crystal & case & theory & remark & adsorption energy of the intact molecule, negative when bound [eV] \\
\hline
clean W(110) & tris(tert-butoxy)(hydroxy)silane adsorbed on a full inhibitor layer of aniline (bound by aniline → C6H6N* + ½ H2; 2.7 per nm²), 1.48 nm² cell & rev-vdW-DF2//r2SCAN+rVV10 & not checked against measurements & -0.95 \\
monoclinic HfO$_2$(001) after amination to coverages of 3.8 nm⁻² bridging NH$_2$ and 3.8 nm⁻² bridging OH & bis(ethylcyclopentadienyl)ruthenium adsorbed, 1.06 nm² cell & rev-vdW-DF2//r2SCAN+rVV10 & not checked against measurements; crowded by its periodic images; the slab has a lower form & -0.81 \\
clean Ru(0001) & bis(cyclopentadienyl)dimethylhafnium adsorbed on a full inhibitor layer of butanethiol (bound by BuSH → C4H9S* + ½ H2; 5.7 per nm²), 1.57 nm² cell & optB88-vdW//r2SCAN+rVV10 & not checked against measurements & -0.73 \\
amorphous SiO2 with 4.1 OH per nm² & dicarbonyl(cyclopentadienyl)(ethyl)ruthenium adsorbed on a full inhibitor layer of bis(dimethylamino)dimethylsilane (bound by SiMe2(NMe2)2 + H* → SiC4H12N* + C2H7N; 2.1 per nm²), 1.45 nm² cell & rev-vdW-DF2//r2SCAN+rVV10 & not checked against measurements; one patch of a glass that a learned potential made; the slab has a lower form & -0.72 \\
clean Cu(110) & bis(ethylcyclopentadienyl)ruthenium adsorbed on a full inhibitor layer of (dimethylamino)trimethylsilane (bound by SiMe3(NMe2) → SiC5H14N* + ½ H2; 1.9 per nm²), less one molecule per cell,, 1.08 nm² cell & rev-vdW-DF2//r2SCAN+rVV10 & not checked against measurements & -1.07 \\
clean TiN(100) & H2 adsorbed on a full inhibitor layer of benzenethiol (bound by PhSH → C6H5S* + ½ H2; 2.8 per nm²), 1.78 nm² cell & optB88-vdW//r2SCAN+rVV10 & r2SCAN+rVV10 missed its lab check on layers' densities and losses & -0.16 \\